Computed values

* Mg5SeS4 (space group I4/mmm), carriers: electrons: HSE06 minimum vertical separation between the two lowest conduction bands near the CBM (HSE06, up to 5 eV) 0.24 eV